formula  functional  remark  rate per path of hopping in the second easiest direction (25 °C) [s⁻¹]  rate per path of hopping in the second easiest direction (100 °C) [s⁻¹]  rate per path of hopping in the second easiest direction (250 °C) [s⁻¹]  rate per path of hopping in the second easiest direction (400 °C) [s⁻¹]
Bi monomer on bare GaAs(110)  transition-state theory on PBEsol with r2SCAN+rVV10's prefactor  the same calculation in r2SCAN+rVV10 missed its lab check on barriers  1.7e-07  0.0012  30  8100
a single Cr adatom on Cu(110)  transition-state theory on RPBE with r2SCAN+rVV10's prefactor  the same calculation in r2SCAN+rVV10 missed its lab check on barriers  4.4e-05  0.11  890  130000
single sulfur atom on the (100) face of tungsten  transition-state theory on RPBE with r2SCAN+rVV10's prefactor  the same calculation in r2SCAN+rVV10 missed its lab check on barriers  88  13000  3.8e+06  8.9e+07
isolated Cr_ad on Cl:Si(100)-(2×1) (one Si–Cl bond per dimer atom)  transition-state theory on PBEsol with r2SCAN+rVV10's prefactor  the same calculation in r2SCAN+rVV10 missed its lab check on barriers; the adatom is metastable, as it's lower once it enters or rearranges the surface; the saddle lies beneath the surface  1.4e+06  1.5e+07  2.1e+08  9.2e+08
lone Cu adatom on the Ni-alloyed Al(111) surface, with Ni in 25% of top-layer sites  transition-state theory on PBEsol  not checked against measurements; a lower route may have been missed; the adatom is metastable, as it's lower once it enters or rearranges the surface; the clean slab's structure differs between functionals; the added element's arrangement is assumed; the prefactor is assumed, and may be tenfold off  1e-15  5e-10  0.0016  7.0
Mg monomer on bare InP(110)  transition-state theory on HSE06//r2SCAN+rVV10 with r2SCAN+rVV10's prefactor  the same calculation in r2SCAN+rVV10 missed its lab check on barriers; the adatom is metastable, as it's lower once it enters or rearranges the surface  1.7e-08  0.00024  12  5100